Simulation summary

| crystal | space group | system | method | result |
|---|---|---|---|---|
| WV2 | I4_1/amd, tetragonal | - | SCAN | density of states N(E) averaged over approximately E_F ± 0.4 eV 0.627 states/eV per atom |
| CuPSe | Pnma, orthorhombic | on the lattice of CuPS | HSE12s | density of states N(E) averaged over approximately E_F ± 0.4 eV 0.089 states/eV per atom |
| Mo2Ru2CoIrSi6 | Fmm2, orthorhombic | - | DFT-HSE06 | density of states N(E) averaged over approximately E_F ± 0.4 eV 0.328 states/eV per atom; maximum zone-centre vibrational frequency of the computational cell 397.5 cm^-1 |
| GeTe2 | P2_1/c, monoclinic | at 1.5 GPa | HSE06+D3(BJ) | density of states N(E) averaged over approximately E_F ± 0.4 eV 0.118 states/eV per atom |
| CaYRh4 | F-43m, cubic | - | r²SCAN+SOC | density of states N(E) averaged over approximately E_F ± 0.4 eV 0.798 states/eV per atom |
| VMo | P4/mmm, tetragonal | 3 + 3 superlattice | HISS | density of states N(E) averaged over approximately E_F ± 0.4 eV 0.623 states/eV per atom |
| Cu2SnSTe2 | Cmc21 | - | vdW-DF-cx | density of states N(E) averaged over approximately E_F ± 0.4 eV 0.316 states/eV per atom |
| Pd9InSn2 | P-3m1, trigonal | - | DFT-r2SCAN | density of states N(E) averaged over approximately E_F ± 0.4 eV 0.575 states/eV per atom; maximum zone-centre vibrational frequency of the computational cell 199.0 cm^-1; E_mix (ref. Pd3Sn and Pd3In, both Pm-3m) 0.704 meV per atom |